First-principles data

amorphous SiBCN with 8 at.% H (Si28B24N54C8H10 model), reaction Si-C + H2 → Si-H + H-C of one molecule with one Si-C bond, at one 1.9 Å bond picked as typical, with the attacked Si bonded to 2 N and 2 C, and the leaving C to 2 B and 2 Si at angles of 95°, 115° and 130° to the bond by r2SCAN+rVV10 (remark: the glass is a bond-switching model; this glass's gap and easiest reactions may be those of defects) => zero-point correction to the energy of the molecule beside the bond before it reacts (relative to the free gas and the empty glass) 0.26 eV, zero-point correction to the reaction energy (from the free gas and the empty glass) 0.31 eV